Calculated properties

wurtzite GaN (0001) film sandwiched between short-circuited SrO-terminated SrVO3(001) electrodes, 8 cation planes thick, cubic perovskite SrVO3 strained to fit the film, abrupt single-domain model by r2SCAN+rVV10 (remark: the same calculation in HSE06 missed its lab check; an electrode reconstructed; sensitive to spin; carriers spilled into the film in r2SCAN+rVV10, so barriers and fields reflect a pinned band edge, not the interface; in GaN, electron barriers came out too high and hole barriers too low) => electron barrier (interface that the polarization points away from) 2.60 eV, electron barrier (interface that the polarization points toward) -0.40 eV, hole barrier (interface that the polarization points away from) -0.30 eV, hole barrier (interface that the polarization points toward) 2.70 eV